Simulation summary

| formula | case | theory | remark | change in adsorption energy from the clean surface (positive if weaker) [eV] |
|---|---|---|---|---|
| NH2 adsorbate on Ru(10-15) with a preadsorbed Me-amd density of 2.4 nm⁻² | 1.69 nm² cell, Me-amd: N,N'-dimethylacetamidinate | optB88-vdW//rev-vdW-DF2 | the same calculation in rev-vdW-DF2 missed its lab check on clean surfaces; the clean surface's cell may differ in width | 0.49 |